formula & space group & system & method & remark & E_f [eV per atom] \\
\hline
RuNiCu2 & R3m & - & SOGGA & doubtful: it includes the strain energy of another functional's geometry & 0.14 \\
TiCrP8 & C2 & - & AM05 & doubtful: it includes the strain energy of another functional's geometry & -0.39 \\
Sb3AsS6 & Pmc2_1 & free-standing 2D crystal, 1 layer & HSE06+D3(BJ) & doubtful: it includes the strain energy of another functional's geometry & -0.14 \\
In4SbAs3Sn4S4 & R3m & - & SevenNet-l3i5 (machine-learned potential) & - & -0.20 \\